{"compound": "magnesium tetraboride", "space_group": "Pnma", "system": "+3.6% biaxial strain parallel to (001), zero out-of-plane strain", "method": "DFT (PBEsol)", "calculated energy gap [eV]": 0.20}
{"compound": "Mg2CuAlTe4", "space_group": "I-42m", "method": "HSE06 hybrid DFT", "calculated energy gap [eV]": 2.52}
{"compound": "Bi2InO4F", "space_group": "C2/m", "system": "+1.6% biaxial strain in the (001) plane, other dimensions held", "method": "r²SCAN-L", "calculated energy gap [eV]": 2.43}
{"compound": "Sr3Mg2Cu2As4", "space_group": "P-3m1", "method": "r²SCAN0", "calculated energy gap [eV]": 1.83}
{"compound": "C4H7I2NS2", "space_group": "Cc", "system": "P = 5 GPa", "method": "HSE06+D3(BJ)", "calculated energy gap [eV]": 3.29}
{"compound": "YZnSb", "space_group": "P63/mmc", "method": "HSE06 hybrid DFT", "calculated energy gap [eV]": 0.00}
{"compound": "W2S", "space_group": "C2/m", "system": "with the lattice vectors of W2Se", "method": "r2SCAN meta-GGA", "calculated energy gap [eV]": 0.00}
{"compound": "Mg2Cd3S4Se", "space_group": "Imm2", "system": "on the lattice of Mg2Zn3S4Se", "method": "HSE06 hybrid DFT", "calculated energy gap [eV]": 3.14}
{"compound": "NaCl-type terbium monotelluride", "method": "HSE06 hybrid DFT", "calculated energy gap [eV]": 0.00}
{"compound": "SrCaSnP2", "space_group": "Cmc2_1", "method": "HSE06 hybrid DFT", "calculated energy gap [eV]": 0.74}
{"compound": "CaBeAsH", "space_group": "P3m1", "method": "HSE06 hybrid DFT", "calculated energy gap [eV]": 1.96}
{"compound": "ThSi2-type barium digermanide", "method": "HSE06 hybrid DFT", "calculated energy gap [eV]": 0.00, "experimental value": "BaGe2 (orthorhombic, Pnma): band gap = 1.0 eV"}